ordered InSe0.5S0.5 (space group No. 160), isolated sheet, number of layers: 1
functional: r2SCAN+rVV10
remark: doubtful
ionization energy: 6.43 eV

LiAg3Br4(010) (space group No. 12), 8.2 Å thick layer
functional: GGA-PBE
mean distance to the nearest neighbour: 2.602 Å
distance between the film's outermost nuclei: 8.050 Å
shortest distance between two atoms: 2.523 Å

ordered Zn0.5Hg0.5I2 (space group No. 115)
functional: PBE+D3(BJ)
lattice constant a: 4.255 Å
lattice constant c: 12.52 Å
density: 5.667 g/cm³
mean distance to the nearest neighbour: 2.737 Å
mean distance from Zn to its 4 nearest neighbours: 2.648 Å

CrAu4(110) (space group No. 87), 9.3 Å thick layer
functional: GGA-PBE
work function: 5.01 eV

TaMoN (space group No. 129), carbon substituting for nitrogen (C_N), 1 in every 8 substituted
functional: LAK
remark: doubtful: it includes the strain energy of another functional's geometry
substitution energy: 0.95 eV

Pb4TeSSe2(110) (space group No. 99), 9.2 Å thick layer
functional: r²SCAN
electron affinity: 3.69 eV

WGe2 (space group No. 139), neutral tungsten vacancy (V_W), supercell size: 27 atoms
functional: GGA-PBE
mean outward shift of the defect site's first shell of neighbours: -0.019 Å
largest shift of a host atom: 0.032 Å

PdSn4 (space group Ccce), (001) surface, 9.8 Å film
functional: GGA-PBE
work function: 4.27 eV

IrO2(001) (space group No. 136), 4.7 Å thick layer
functional: GGA-PBEsol
mean distance to the nearest neighbour: 1.906 Å
distance between the film's outermost nuclei: 3.097 Å
shortest distance between two atoms: 1.880 Å

rock-salt ScP(001) (space group No. 225), 8.0 Å thick layer
functional: GGA-PBE
work function: 4.17 eV

MgIn3(100) (space group No. 139), 6.9 Å thick layer
functional: PET-OMat-S (machine-learned potential)
surface energy: 0.41 J/m2

CoPdGe(100) (space group No. 129), 7.1 Å thick layer
functional: r²SCAN
remark: doubtful: it includes the strain energy of another functional's geometry
surface energy: 1.54 J/m2